Calculations on a thin (100)-oriented layer of ordered Ta0.8Nb0.2C (thickness ≈ 9 Å, indexed as {211} in the underlying cubic cell, Hf substituted for the outermost Ta) with r2SCAN yield a vacuum work function of 3.75 eV.
With MACE-MPA-0 (machine-learned potential), we obtain for a neutral missing Hf atom in ordered Hf0.5Zr0.5 (P-6m2) (36-atom simulation cell, Hf-rich chemical potentials) an E_form of 2.27 eV.
Calculations on a 2D slab of Bi2 Ge1 Te4 (R3m) (1L) with r2SCAN (remark: doubtful) yield a VBM depth below vacuum of 4.76 eV.
With PBEsol, we obtain for Co4 Pd3 (C2/m) a ΔEf of 0.06 eV/atom.
Calculations on the (010) surface of InAlGa2P4 (Cm) (9.9 Å film) with r2SCAN yield a theoretical E_gap of 1.81 eV.
With PBE+D3(BJ), we obtain for a neutral Mo antisite on the W site in ordered W0.5Mo0.5PCl (P3m1) (biaxial ε∥ = +2.25% on (0001), 24 atoms/cell) an average nearest-neighbor outward relaxation at the defect site of 0.000 Å and a largest displacement of a host atom of 0.015 Å.
With PBE, we obtain for a neutral Si antisite on the W site (site 1 of 4) in ordered WGe0.75Si1.25 (Pm) (pure-element reservoirs, 24-atom supercell) (remark: doubtful: it includes the strain energy of another functional's geometry) an E_form of 4.27 eV.
With PBEsol, we obtain for the (001) surface of ferrite (Fe) (thickness t = 18.5 Å) a net magnetization of 2.34 μB/atom.
With PBEsol, we obtain for a 2D slab of Si a mean 2D Young's modulus of 70.63 N/m.
With PBEsol, we obtain for the (100) surface of Hf1 Ni1 Si2 V1 (I-4m2) (thickness t = 7.5 Å) a surface formation energy of 2.19 J/m².
Calculations on L1₂-ordered AgPt3 with EAM (force field) yield a Debye temperature from elastic constants of 251.0 K.
With SCAN, we obtain for a substitutional Ga impurity at the Si site in willemite-II Si3N4 (1 in every 12 substituted) a net spin magnetisation per cell of 1 μB and a largest local spin magnetic moment μ_spin of 0.080 μB.